Simulation summary

Task: estimate the r2SCAN+U result for Mo9 O26 in No. 13 (remark: the magnetic order is undecided).
Answer: maximum magnetic moment on an individual atom 0.20 μ_B, μ_0M_s 0.00 T and lowest energy among non-FM spin configurations, referenced to FM 0.0 meV per magnetic atom

Task: estimate the r²SCAN result for a neutral Cr vacancy in Ba3Cr2S6 in R-3c (Cr-rich).
Answer: E_form 4.81 eV

Q: What does RPBE give for Sc3 Si3 V2 in No. 193 (compare: elements)?
A: The RPBE equilibrium volume is 16.77 Å^3/atom, the formation energy computed using the RPBE functional is -0.653 eV/atom and the maximum local magnetic moment (RPBE) is 0.00 μ_B.

Task: estimate the r2SCAN+rVV10 result for a neutral tellurium vacancy defect in TlSe-type thallium indium ditelluride.
Answer: change in net magnetic moment per vacancy 0.00 μ_B